According to HSE06-D3(BJ)//r²SCAN+rVV10, the reaction Ru(tmm)(CO)3 → Ru(tmm)(CO)2* + CO (Ru(tmm)(CO)3 = tricarbonyl(trimethylenemethane)ruthenium) on amorphous SiO$_{2}$ surface with a Si-CH$_{3}$ density of 4.1 nm⁻² (slab cell with a surface area of 1.45 nm²) (remark: r2SCAN+rVV10 missed its lab check on barriers; may include the release of crowding strain; one patch of a glass that a learned potential made; the saddle may be that of another motion; the slab may have a lower form) has an E$_{a}$ from the adsorbed state of 1.81 eV and a transition-state energy relative to the separated reactants of 1.18 eV.